Calculated properties

r²SCAN+rVV10 run on AlAuTe₂ in Pccm finished: incompressibility = 20 GPa
r2SCAN meta-GGA run on ScPd5P in P4/mmm finished: incompressibility = 171 GPa
r2SCAN meta-GGA run on LaNiAl in C2/m finished: incompressibility = 68 GPa
r²SCAN+rVV10 run on Ag2AlSbSe4 in P1 finished: incompressibility = 39 GPa